## ordered GeSe₀.₅Te₀.₅, free-standing 2D crystal, +0.75% in-plane biaxial strain
GW (G₀W₀@r2SCAN) results
theoretical E_g: 1.08 eV

## GaCu₂AuS₄ [No. 1]
hybrid DFT (HSE06) results
electronic DOS in a window of about ±0.4 eV centered on the Fermi energy: 0.448 states/eV per atom